Computed values

Ti2FeRh in P4/mmm / r2SCAN / reflectance (450 nm) 48 % / reflectance (550 nm) 50 % / reflectance (633 nm) 54 % / reflectance (650 nm) 55 %
Ca3Pa2ZrN6 in C2/m / r2SCAN / reflectance (450 nm) 24 % / reflectance (550 nm) 21 % / reflectance (633 nm) 14 % / reflectance (650 nm) 14 %
MgAg2Zn2Ga2 in C2/m / r2SCAN / reflectance (450 nm) 74 % / reflectance (550 nm) 74 % / reflectance (633 nm) 77 % / reflectance (650 nm) 78 %
Sr2Pd6P3 in P-62m / r2SCAN / reflectance (450 nm) 50 % / reflectance (550 nm) 51 % / reflectance (633 nm) 50 % / reflectance (650 nm) 51 %